| compound | space group | system | method | result |
|---|---|---|---|---|
| lanthanum rhodium iridium boride La2RhIrB2 | #4 | - | r2SCAN | 300 K resistivity of 8-nm-wide square nanowires calculated with the r²SCAN functional 129.4 uOhm cm |
| lithium copper arsenide LiCuAs2 | #33 | temperature: 300, mass of: Li, mass: 23.0 | Boltzmann equation in r2SCAN, with Li's mass set to 23 | average lattice thermal conductivity at room temperature (BTE, r2SCAN) with the atomic mass of one element changed 2.27 W m-1 K-1; lattice thermal conductivity along the most conductive direction at room temperature (BTE, r2SCAN, atomic mass of one element changed) 2.37 W m-1 K-1; lattice thermal conductivity along the least conductive direction at room temperature (BTE, r2SCAN, one element's atomic mass modified) 2.08 W m-1 K-1; κ_lat anisotropy ratio (max/min) at room temperature from the r2SCAN phonon BTE with mass substitution on a single element 1.14; direction-averaged κL at room temperature without isotope scattering (r2SCAN phonon BTE, modified atomic mass for one element) 2.28 W m-1 K-1; average phonon linewidth-to-frequency ratio at room temperature from the r2SCAN Boltzmann transport equation with the mass of one element modified 3.17 % |
| Y3AlC | Pm-3m | - | r2SCAN | bulk modulus B 84 GPa |
| perovskite CaHfS3 | - | wavelength: 248 | HSE06 | index of refraction at λ = 248 nm (HSE06) 2.05; Δn at 248 nm (HSE06 bands) 0.056 |